Simulation summary

ordered K0.75Na0.25H (Pm-3m) / r2SCAN / atomic volume: 20.7 Å³ per atom
CaBr2F8 (P4/mcc) / r2SCAN / theoretical direct band gap: 3.77 eV
ReNiIr (Ama2) / r2SCAN / bulk modulus B: 347 GPa
Ag2CuPS4 (Pmn21) / r2SCAN+rVV10 / calculated density: 4.66 g/cm^3 / formation energy ΔEcp relative to the most competing phases: 18 meV atom⁻¹ / cohesive energy of the solid: 3.57 eV/atom
CsPuCl6 (Pmmn) / r2SCAN / atomic volume: 36.2 Å³ per atom
SrCa3Mg2P4 (P21) / r2SCAN / calculated density: 2.62 g/cm^3 / formation energy ΔEcp relative to the most competing phases: 55 meV atom⁻¹ / cohesive energy of the solid: 3.70 eV/atom
L12 Ni3Ge (Pm-3m) / r2SCAN / calculated density: 9.37 g/cm^3 / cohesive energy of the solid: 4.70 eV/atom / Fermi-level density of states: 0.528 per eV per atom
Mg2InGaO5 (P63mc) / r2SCAN / atomic volume: 11.7 Å³ per atom
Rb2Mn3SnAs4 (Cm) / r2SCAN+rVV10 / calculated density: 4.87 g/cm^3 / cohesive energy of the solid: 3.32 eV/atom
YFe2Br (P-3m1) / r2SCAN+rVV10 (remark: the magnetic order is undecided) / maximum atomic magnetic moment μ_max: 2.59 μB / volume magnetization μ0M: 0.59 T / unsigned degree of spin polarisation at EF: 15 % / magnetic energy difference ΔE = E_other − EFM (lowest-energy other order): 0.0 meV per magnetic atom
(NH4)2WCl6 (Fm-3m) / r2SCAN+rVV10 / maximum atomic magnetic moment μ_max: 1.17 μB / volume magnetization μ0M: 0.00 T
CaPb2TeO6 (P21/c) / r2SCAN / r2SCAN high-frequency relative permittivity: 4.96
CsAlF4 (P-62m) / r2SCAN / E_f: -3.67 eV/atom
Sr2CdN2 (I4/mmm), no spin / r2SCAN / calculated density: 5.16 g/cm^3 / cohesive energy of the solid: 3.39 eV/atom
Na2MgBeF6 (Fm-3m) / PBE / E_f: -3.03 eV/atom
NaTaO3 (R-3), spin polarization neglected / r2SCAN / bulk modulus B: 90 GPa
ThIrSi (I41md) / r2SCAN / magnetic moment: 0.00 μ_B/atom
ScCo2C2 (P63/mmc) / r2SCAN / bulk modulus B: 237 GPa
L12 Ni3Ga / r2SCAN / calculated density: 9.21 g/cm^3 / formation energy ΔEcp relative to the most competing phases: -30 meV atom⁻¹ / cohesive energy of the solid: 4.48 eV/atom / Fermi-level density of states: 0.52 per eV per atom
GdBO3 (P21) / r2SCAN+rVV10 / E_f: -3.31 eV/atom
RbCrON (I212121) / r2SCAN / maximum atomic magnetic moment μ_max: 1.58 μB / volume magnetization μ0M: 0.00 T / unsigned degree of spin polarisation at EF: 0.0 % / magnetic energy difference ΔE = E_other − EFM (lowest-energy other order): -5 meV per magnetic atom
AgMn2O4 (C2/c) / r2SCAN / theoretical direct band gap: 0.74 eV
ordered Hf0.5Ti0.5F3 (R-3) / r2SCAN+rVV10 / atomic volume: 14.4 Å³ per atom
CuFe2O4 (P4122) / r2SCAN / magnetic moment: 0.14 μ_B/atom; vs lab value: CuFe2O4 (phase not stated): saturation moment per atom = 0.186 μB (0 K, annealed at 360 °C)